Calculated properties

Calculations on pseudomorphic cobalt on iridium (100) with r²SCAN+rVV10 yield a biaxial strain ε vs. bcc (100) at equal volume per atom (tensile > 0) of -1.8 %.

Calculations on the dissociation of adsorbed CH2 into adsorbed CH and H on the Ni/Si-terminated NiSi(111) surface with harmonic transition-state theory on r²SCAN+rVV10//rev-vdW-DF2 (remark: the same calculation in rev-vdW-DF2 missed its lab check on barriers) yield a log₁₀ of the forward rate constant k_f (s⁻¹) at 200 °C of 0.2, a log₁₀ of the forward rate constant k_f (s⁻¹) at 300 °C of 2.5, a log₁₀ of the forward rate constant k_f (s⁻¹) at 400 °C of 4.1 and a log10(k_rev/s⁻¹) at 300 °C, per site at unit coverages of 1.2.

Calculations on selenium on an aluminum site at a coherent twin boundary (CTB) on (111) in Al (Fm-3m, No. 225) with RPBE on rescaled r²SCAN geometries (VASP) (remark: not checked against measurements; the reference site may not be converged; a lower structure may be missing) yield an E_seg at the site nearest the fault plane, negative for binding of -0.079 eV.

Calculations on gaseous SnF4(SMe2) (name: (dimethyl sulfide)tetrafluorotin) with binary-encounter-Bethe (BEB) theory on Hartree-Fock orbitals with an ωB97M-V threshold (remark: not checked against measurements) yield a maximum total electron ionization cross section σ_max of 14.2 Å² and an electron kinetic energy at the ionisation cross-section peak (E_peak) of 96 eV.

Calculations on the gas-phase dissociative ionization e⁻ + Si(OMe) → Si + OCH3⁺ (rearranged) + 2 e⁻ with CCSD(T)//ωB97X-D3(BJ) (remark: not checked against measurements) yield a reaction threshold energy from thermochemistry at 0 K of 11.69 eV.

Calculations on fluorine substituting for oxygen in amorphous indium gallium zinc oxide (In:Ga:Zn = 4:2:3) (charge -1, as a fluoride ion, with two electrons trapped near it, with F bonded to In at 2.14 Å, Zn at 2.20 Å, In at 2.23 Å) with r2SCAN meta-GGA (remark: a learned potential made the glass; in a larger cell the conduction band may take its electrons) yield a highest harmonic wavenumber of the defect with the host atoms frozen of 396 cm⁻¹ and a net atomic charge of that F from Bader analysis of -0.82 e.

Calculations on the gas-phase ion-pair formation e⁻ + ZrCl(OEt) → Zr(OEt)⁺ + Cl⁻ + e⁻ with r²SCAN-D4//ωB97X-D3(BJ) (remark: not checked against measurements; a ground state's spin is unsure) yield a reaction threshold energy from thermochemistry at 0 K of 7.48 eV.

Calculations on H at an interstitial site (H_i) in γ-InSe (R3m, No. 160) with DD-RSH-CAM yield a minimum H–In interatomic distance in charge state +1 of 1.85 Å.